Computed values

SrPbH2O2ClBr in No. 156, +1.6% uniaxial strain along [11-20] | HSE06 | mean electron mass 0.51 electron masses